Simulation summary

- AlRu₂Si (P4/mmm), (110) facet, film thickness 8.3 Å: GGA-PBEsol (remark: doubtful) density of states within about 0.2 eV of the Fermi energy 0.645 states/eV per atom